First-principles data

Calculations on orthorhombic LaLuO3(100) (6.0 Å thick layer) with MACE-MPA-0 (machine-learned potential) yield a surface energy γ of 1.06 J m⁻².
With rSCAN, we obtain for Pb substituting for Mg in MgAl3B8 (P6/mmm) (1 in 4) (remark: doubtful: the k-mesh, or the interpolation on it, may be too coarse) an electronic DOS in a window of about ±0.4 eV centered on the Fermi energy of 0.118 states/eV per atom.
Calculations on GeIn2Te4 (R3m) with rev-vdW-DF2 yield an electronic DOS in a window of about ±0.2 eV centered on the Fermi energy of 0.258 states/eV per atom.
Calculations on the (001) surface of FeB-type HfSi (Pnma) (12.9 Å film) with PET-OMat-S (machine-learned potential) yield a surface energy γ of 2.21 J m⁻².
With r²SCAN, we obtain for a Pb dopant on an In site in Sr2Pd2In (C2/c, No. 15) (doped with 12.5% lead) an electronic DOS in a window of about ±0.4 eV centered on the Fermi energy of 0.432 states/eV per atom.
With HSE, we obtain for Ga6PNAs3Sb (Cm, No. 8) a computed bandgap energy of 0.00 eV.
Calculations on PtS(101) (P42/mmc, No. 131) (9.0 Å thick layer) with PET-OMat-S (machine-learned potential) yield a surface energy γ of 0.81 J m⁻².
With r²SCAN+SOC, we obtain for ZrTiSi2(100) (Pmn21, No. 31) (3.7 Å thick layer) an electronic DOS in a window of about ±0.2 eV centered on the Fermi energy of 0.593 states/eV per atom.
With WC, we obtain for LiCoAs(001) (P4/nmm, No. 129) (12.3 Å thick layer) (remark: doubtful: it includes the strain energy of another functional's geometry) a surface energy γ of 0.42 J m⁻².
With GGA-PBEsol, we obtain for Ga5AlAs5Sb (P3m1, No. 156) (remark: doubtful) a G_VRH of 28.38 GPa, a VRH-averaged elastic modulus E of 74.35 GPa, a C11 of 100.4 GPa, a C12 of 60.06 GPa, a C13 of 31.71 GPa and a C33 of 139.8 GPa.
Calculations on Si substituting for Bi (4-fold site) in a sheet of Bi2OS2 (1 in 8) with HSE03 yield a computed electronic gap between occupied and empty levels of 0.000 eV.
Calculations on ilmenite-type MnNiO3(0001) (18.2 Å thick layer) with GGA-PBE (remark: not the ground state) yield a work function Φ of 4.93 eV.
Calculations on NaLi2H3 (P-3m1, No. 164) with HSE06@PBE yield a computed direct gap Eg,dir of 4.863 eV.
Calculations on Au2Ni3Sn2(001) (C2/m, No. 12) (5.0 Å thick layer) with AM05 yield a work function Φ of 4.15 eV.
Calculations on SnSi(100) (Pmma, No. 51) (8.6 Å layer with hydrogen surface passivation) with PW91 yield an electronic DOS in a window of about ±0.2 eV centered on the Fermi energy of 0.044 states/eV per atom.
With GGA-PBEsol, we obtain for Rh5Ga2As (Pbam, No. 55) a lattice parameter a of 5.385 Å, a length of lattice vector b of 10.13 Å and a c-axis lattice parameter of 4.024 Å.
With PBE0@PBE, we obtain for the (001) surface of rock-salt BaSe (Fm-3m) (16.7 Å film) a computed bandgap energy of 3.49 eV. Measurements on bulk BaSe (Fm-3m) find a band gap of 3.7 eV.
With GGA-PBEsol, we obtain for In3AlO6 (Cm, No. 8) a directional harmonic mean hole mass ⟨1/mh*⟩⁻¹ of 1.515 m_e and a Γ-point frequency of the computational cell's topmost phonon branch of 686.6 cm-1.
With GGA-PBEsol, we obtain for a (001) thin film of Fe2CoO3 (roughly 13 Å in thickness, outermost Fe sites occupied by Mn) a mean nearest-neighbour distance of 2.076 Å, a thickness t measured between outermost atomic centres of 10.69 Å and a nearest-neighbor distance between a substituted site and the rest of the film of 2.080 Å.
Calculations on FePtSi2(001) (P21, No. 4) (14.1 Å thick layer) with GGA-PBE (remark: doubtful) yield a work function Φ of 4.88 eV.
With vdW-DF-cx, we obtain for beta-GaN(110) (4.8 Å thick layer) an E_vac − E_VBM of 5.67 eV. Experimentally, GaN (P63mc) has an ionisation energy of 7.5 eV (p-type; sum of electron affinity and band gap).
Calculations on InCu3O2 (R-3m, No. 166) with GGA-PBEsol yield a cell volume per atom of 15.4 Å3/atom.
With r²SCAN, we obtain for a 2D form of Ta2Te (P4/nmm, No. 129) (2L) an electronic DOS in a window of about ±0.2 eV centered on the Fermi energy of 0.683 states/eV per atom.
With GGA-PBEsol, we obtain for a Fe dopant on an Ir site in pyrite-type IrS2 (1/8 substitution) (remark: doubtful) a lattice parameter a of 5.636 Å, an average bond length at the dopant site (6 nearest neighbors) of 2.238 Å and a change in average atomic volume of -2.256 %.
With PBE0, we obtain for GeSi5N8 (Pm, No. 6) a computed largest energy gap near the Fermi level of 6.435 eV and a computed electronic gap between occupied and empty levels of 6.435 eV.
With DFT-LDA, we obtain for NbC (F-43m, No. 216) an electronic DOS in a window of about ±0.4 eV centered on the Fermi energy of 0.506 states/eV per atom.
With HSE, we obtain for an Al dopant on a Mg site (site 3 of 3) in Mg3ZnF8 (Pmmm, No. 47) (1/9 substitution) (remark: doubtful) a total magnetization of the cell of 0.000 μB and a highest spin moment of any atom of 0.000 μB.
Calculations on a neutral missing Mo atom in MoN (P3m1, No. 156) (calculated in a cell of 36 atoms) with DFT-LDA yield an electronic DOS in a window of about ±0.4 eV centered on the Fermi energy of 0.445 states/eV per atom.
Calculations on a neutral missing P atom (site 2 of 2) in Al6P3As2Sb (C2, No. 5) (calculated in a cell of 36 atoms) with revPBE+D3(BJ) yield a total magnetization of the cell of 0.913 μB and a highest spin moment of any atom of 0.252 μB.
With GGA-PBEsol, we obtain for a neutral Te vacancy (site 2 of 3) in Mo2STe3 (P3m1) (24-atom cell) a computed electronic gap between occupied and empty levels of 0.142 eV.
With r²SCAN, we obtain for Ba4Zr2HfPbO12 (I4/mmm, No. 139) a formation energy of -3.19 eV/atom.
With PBE0@PBE, we obtain for the (0001) surface of β-Si3N4 (P63/m) (7.3 Å film) a computed bandgap energy of 4.01 eV. In the lab, bulk Si3N4 (amorphous) shows a band gap of 5.0 eV (stoichiometric).